Simulation summary

r2SCAN+rVV10 shifted to the HSE06 gap predicts that monoclinic C₂₁H₁₅BrO (space group Cc, #9) has a refractive index extrapolated to infinite wavelength of 1.97, an optical permittivity ε_opt of 3.87, a refractive index at a wavelength of 589 nm of 2.14, a Δn (long-wavelength limit) of 0.709, an optical birefringence at 589 nm of 1.037 and a threshold energy for direct absorption of 1 per micrometer of 2.92 eV.
r2SCAN shifted to the HSE06 gap predicts that calcite-type SrCO₃ has a refractive index extrapolated to infinite wavelength of 1.59, an optical permittivity ε_opt of 2.52, a refractive index at a wavelength of 589 nm of 1.60, a Δn (long-wavelength limit) of 0.140, an optical birefringence at 589 nm of 0.148 and a reciprocal dispersive power of 65. Experimentally, SrCO3 (Pnma) has a refractive index of 1.61 (at 589 nm). Experimentally, SrCO3 (strontianite, Pnma) has a size of the birefringence of 0.148 (at 589 nm, gamma minus alpha).
r2SCAN+U+rVV10 shifted to the HSE06 gap predicts that monoclinic CrNaCl₄ (space group C2/c, #15) has a refractive index extrapolated to infinite wavelength of 1.82, an optical permittivity ε_opt of 3.30, a refractive index at a wavelength of 589 nm of 1.87, a Δn (long-wavelength limit) of 0.059, an optical birefringence at 589 nm of 0.070 and a reciprocal dispersive power of 22.
r2SCAN+rVV10 shifted to the HSE06 gap predicts that orthorhombic C₁₂H₁₄O₆ (space group C222₁, #20) has a refractive index extrapolated to infinite wavelength of 1.68, an optical permittivity ε_opt of 2.81, a refractive index at a wavelength of 589 nm of 1.70, a Δn (long-wavelength limit) of 0.068, an optical birefringence at 589 nm of 0.073 and a reciprocal dispersive power of 33.